compound, space group, system, functional, surface energy σ [J/m^2]
(100) Ir₃Ge₇ surface, Im3̄m, a half layer of Ge termination above IrGe₄, r²SCAN, 1.2
Mg5In6Sn, Immm, "(123) surface, ending in Mg5In6Sn over Mg5In6Sn", r²SCAN, 0.5
BaLa2FeS5, I4/mcm, "(102) surface, ending in La over S", r²SCAN, 0.6
BiIn3S6, P21/m, "(10-1) surface, ending in S over S and In", r2SCAN+rVV10, 0.6